DFT results

BaCa3Bi4S8F4, freestanding sheet by HSE06@PBE (remark: doubtful) -> ionization energy 5.5 eV
monoclinic Ge2Si3(001) surface (space group C2/m), 16.0 Å film, hydrogen-capped by AM05 -> ionization energy 4.6 eV
Ga2AlAs2Sb (space group I-4m2), (100) surface, 4.2 Å film by PBE -> ionization energy 5.0 eV
trigonal In2ScAlAs4(11-20) surface (space group P3m1), 6.3 Å film by PBEsol -> ionization energy 5.0 eV
beta-GaAlO3(100) surface (space group C2/m), 17.7 Å film by vdW-DF -> ionization energy 7.0 eV
alpha-NaFeO2-type SrHfN2(11-20) surface (space group R-3m), 4.9 Å film by PW91 -> ionization energy 2.1 eV
Ruddlesden-Popper Ba2PbO4(001) surface (space group I4/mmm), 13.4 Å film by PBE -> ionization energy 4.0 eV
cubic Cs2SeBr6(111) surface (space group Fm-3m), 6.2 Å film by HSE06@PBE -> ionization energy 6.8 eV
CdI2, freestanding sheet by revTPSS -> ionization energy 6.5 eV
pyrite-type OsS2(001) surface, 11.2 Å film by r²SCAN -> ionization energy 5.1 eV
GaS, sheet by LDA -> ionization energy 6.3 eV
HfZrN2Cl2, sheet by PBEsol -> ionization energy 6.6 eV
alpha-quartz SiO2(0001) surface, 5.5 Å film by PBEsol -> ionization energy 8.3 eV; vs experiment: SiO2 (amorphous): ionisation energy = 9.4 eV
rhombohedral PbCdS2(11-20) surface (space group R-3m), 4.0 Å film by PBEsol -> ionization energy 5.1 eV
beta-PtI2(010) surface (space group P2_1/c), 12.8 Å film by optB88-vdW -> ionization energy 5.8 eV
cubic BAs (space group F-43m), (110) surface, 20.4 Å film by PBE+D3(BJ) -> ionization energy 5.0 eV
trigonal CdZnO2(11-20) surface (space group P3m1), 8.4 Å film by LDA -> ionization energy 5.9 eV
B-Ta2O5(001) surface (space group C2/c), 8.0 Å film by LDA -> ionization energy 8.6 eV
Hf3S4Se2, freestanding sheet by PBE -> ionization energy 5.9 eV
R-Nb2O5 (space group C2/m), (100) surface, 12.9 Å film by PBEsol -> ionization energy 5.8 eV; vs experiment: Nb2O5 (phase not stated): ionisation energy = 7.79 eV
rhombohedral Cd5S4Se(11-20) surface (space group R3m), 4.2 Å film by HSE06@PBE -> ionization energy 6.6 eV
SnO2 (space group P3121), (0001) surface, 12.8 Å film by PBEsol -> ionization energy 7.4 eV; vs experiment: SnO2 (P42/mnm): ionisation energy = 8.6 eV
hexagonal MgS(10-10) surface (space group P6_3mc), 10.5 Å film by PBEsol -> ionization energy 4.3 eV
anatase-type ZrO2(110) surface (space group I4_1/amd), 7.1 Å film by revPBE -> ionization energy 5.8 eV
InAs, (110) slab, about 9 Å thick, with Sb for the outermost As by HSE06@PBE -> ionization energy 4.7 eV
InAl2P3, (010) slab, about 12 Å thick ({110} on the underlying cubic axes) by RPBE -> ionization energy 5.6 eV
trigonal InGaAl2O6(10-10) surface (space group P-3m1), 11.0 Å film by HSE06@PBE -> ionization energy 7.2 eV
tetragonal PbO (space group P4/nmm), freestanding sheet, 4 layers by RPBE -> ionization energy 4.0 eV
tetragonal Sc3GaN4(100) surface (space group I4/mmm), 11.2 Å film by HSE06 -> ionization energy 4.4 eV
orthorhombic GeSc2SeTe3(010) surface (space group Imm2), 11.6 Å film by LDA -> ionization energy 4.8 eV
β-Ge3N4(0001) surface (space group P6_3/m), 6.2 Å film by PBE -> ionization energy 6.2 eV
beta-Si3N4 (space group P63/m), (0001) surface, 7.3 Å film by HSE06@PBE -> ionization energy 6.7 eV